DFT results

Crystal & Space group & System & Method & Remark & Resistivity at 300 K [μΩ cm] \\
\hline
Ru2PtNi & Pmm2, #25 & - & GGA-PBEsol & - & 11.5 \\
VW & P-3m1, #164 & 3 + 3 superlattice & GGA-PBEsol & - & 8.1 \\
ordered Mg0.5Zn0.5RuGa & P-3m1, #164 & - & r²SCAN & - & 25.3 \\
LaIr & Cmcm, #63 & - & r²SCAN & doubtful & 39.7 \\
In3NPSb & P3m1, #156 & - & r²SCAN & doubtful & 86.4 \\
HfTiAl6 & P-6m2 & - & r²SCAN & - & 26.6 \\
CaVB4 & P6/mmm, #191 & - & GGA-PBEsol & - & 19.6 \\
Hf4ZnSnN2 & P-6m2 & - & GGA-PBEsol & - & 28.6 \\
ordered Ba0.5Sr0.5GaSi & P4mm, #99 & - & GGA-PBEsol & - & 43.8 \\
NbTa2VC2 & Pm & - & r²SCAN & - & 22.2 \\
HfZrAg2Cu2Al2 & P-4m2 & on the lattice of HfZrPd2Cu2Al2 & r²SCAN & - & 21.0 \\
ordered Hf1.5Ti0.5CN & P4/mmm, #123 & - & r²SCAN & - & 20.1 \\